Computed values

## substrate-free Hf0.5Zr0.5O2 film 5 cation layers thick, cut parallel to the (010) plane of the antipolar Pbca crystal, indexed on a 10.0 × 5.2 × 5.1 Å cell, Hf and Zr in alternate planes, bare
r²SCAN+rVV10 results
remark: not checked against measurements
surface stress σ_s parallel to the 5.06 Å side of the cell (+ tensile, − compressive): -1.04 N/m
in-plane surface stress normal to the 5.06 Å lattice vector (positive = tensile): -3.03 N/m
shear surface stress abs(f_12) (axis 1 along the 5.06 Å lattice vector): 0.00 N/m